DFT results

Within DFT-r2SCAN, Ge₂Rh₃Zr (space group P6₃/mmc) is found to have a degree of current spin polarization (negative when minority-spin dominated) of 0.00 %, a smallest principal plasma frequency of 2.15 eV, a free-carrier plasma frequency along the direction where it is highest of 4.29 eV, a ρλ of 19.9 10⁻¹⁶ Ω m², a ρλ along the best axis of 15.3 10⁻¹⁶ Ω m² and a resistivity times electron mean free path along the axis where the product is largest of 50.0 10⁻¹⁶ Ω m². Within DFT-r2SCAN, LuNi (space group Cmcm) is found to have a degree of current spin polarization (negative when minority-spin dominated) of 0.00 %, a smallest principal plasma frequency of 3.59 eV, a free-carrier plasma frequency along the direction where it is highest of 5.53 eV, a ρλ of 11.7 10⁻¹⁶ Ω m², a ρλ along the best axis of 8.4 10⁻¹⁶ Ω m² and a resistivity times electron mean free path along the axis where the product is largest of 20.2 10⁻¹⁶ Ω m². LaNi2Ir3 (space group P6/mmm) was studied in DFT-r2SCAN, where its degree of current spin polarization (negative when minority-spin dominated) equals 0.00 %, its smallest principal plasma frequency equals 4.27 eV, its free-carrier plasma frequency along the direction where it is highest equals 4.83 eV, its ρλ equals 10.0 10⁻¹⁶ Ω m², its ρλ along the best axis equals 9.5 10⁻¹⁶ Ω m² and its resistivity times electron mean free path along the axis where the product is largest equals 11.3 10⁻¹⁶ Ω m². AcAl₄ (space group I4/mmm) was studied in DFT-r2SCAN, where its degree of current spin polarization (negative when minority-spin dominated) equals 0.00 %, its smallest principal plasma frequency equals 4.29 eV, its free-carrier plasma frequency along the direction where it is highest equals 5.10 eV, its ρλ equals 17.1 10⁻¹⁶ Ω m², its ρλ along the best axis equals 16.2 10⁻¹⁶ Ω m² and its resistivity times electron mean free path along the axis where the product is largest equals 19.2 10⁻¹⁶ Ω m². LaNi₂Si₂ (space group I4/mmm) was studied in DFT-r2SCAN, where its degree of current spin polarization (negative when minority-spin dominated) equals 0.00 %, its smallest principal plasma frequency equals 4.32 eV, its free-carrier plasma frequency along the direction where it is highest equals 5.16 eV, its ρλ equals 11.5 10⁻¹⁶ Ω m², its ρλ along the best axis equals 10.1 10⁻¹⁶ Ω m² and its resistivity times electron mean free path along the axis where the product is largest equals 12.3 10⁻¹⁶ Ω m². Within DFT-r2SCAN, HfRuSb (space group F-43m) is found to have a degree of current spin polarization (negative when minority-spin dominated) of 0.00 %, a smallest principal plasma frequency of 4.18 eV, a free-carrier plasma frequency along the direction where it is highest of 4.18 eV, a ρλ of 10.5 10⁻¹⁶ Ω m², a ρλ along the best axis of 10.5 10⁻¹⁶ Ω m² and a resistivity times electron mean free path along the axis where the product is largest of 10.5 10⁻¹⁶ Ω m². SrIr2 (space group Fd-3m) was studied in DFT-r2SCAN, where its degree of current spin polarization (negative when minority-spin dominated) equals 28 %, its smallest principal plasma frequency equals 3.58 eV, its free-carrier plasma frequency along the direction where it is highest equals 3.58 eV, its ρλ equals 17.1 10⁻¹⁶ Ω m², its ρλ along the best axis equals 17.1 10⁻¹⁶ Ω m² and its resistivity times electron mean free path along the axis where the product is largest equals 17.1 10⁻¹⁶ Ω m². Within DFT-r2SCAN, Al₅Co₆Mn (space group Cmmm) is found to have a degree of current spin polarization (negative when minority-spin dominated) of 0.00 %, a smallest principal plasma frequency of 1.72 eV, a free-carrier plasma frequency along the direction where it is highest of 3.88 eV, a ρλ of 19.0 10⁻¹⁶ Ω m², a ρλ along the best axis of 11.3 10⁻¹⁶ Ω m² and a resistivity times electron mean free path along the axis where the product is largest of 46.0 10⁻¹⁶ Ω m². HfNi₆Si₄ (space group P6̄m2) was studied in DFT-r2SCAN, where its degree of current spin polarization (negative when minority-spin dominated) equals 0.00 %, its smallest principal plasma frequency equals 2.92 eV, its free-carrier plasma frequency along the direction where it is highest equals 3.57 eV, its ρλ equals 15.0 10⁻¹⁶ Ω m², its ρλ along the best axis equals 11.5 10⁻¹⁶ Ω m² and its resistivity times electron mean free path along the axis where the product is largest equals 17.7 10⁻¹⁶ Ω m². Within DFT-r2SCAN, Ru5GaAl7 (space group I4mm) is found to have a degree of current spin polarization (negative when minority-spin dominated) of 0.00 %, a smallest principal plasma frequency of 2.02 eV, a free-carrier plasma frequency along the direction where it is highest of 4.37 eV, a ρλ of 22.6 10⁻¹⁶ Ω m², a ρλ along the best axis of 16.9 10⁻¹⁶ Ω m² and a resistivity times electron mean free path along the axis where the product is largest of 66.9 10⁻¹⁶ Ω m². Within DFT-r2SCAN, Al₃CuHfSc (space group P3̄m1) is found to have a degree of current spin polarization (negative when minority-spin dominated) of 0.00 %, a smallest principal plasma frequency of 2.19 eV, a free-carrier plasma frequency along the direction where it is highest of 2.73 eV, a ρλ of 24.9 10⁻¹⁶ Ω m², a ρλ along the best axis of 21.6 10⁻¹⁶ Ω m² and a resistivity times electron mean free path along the axis where the product is largest of 35.8 10⁻¹⁶ Ω m². SmCo2Si2 (space group I4/mmm) was studied in DFT-r2SCAN, where its degree of current spin polarization (negative when minority-spin dominated) equals 0.00 %, its smallest principal plasma frequency equals 3.42 eV, its free-carrier plasma frequency along the direction where it is highest equals 5.12 eV, its ρλ equals 14.8 10⁻¹⁶ Ω m², its ρλ along the best axis equals 10.5 10⁻¹⁶ Ω m² and its resistivity times electron mean free path along the axis where the product is largest equals 18.5 10⁻¹⁶ Ω m².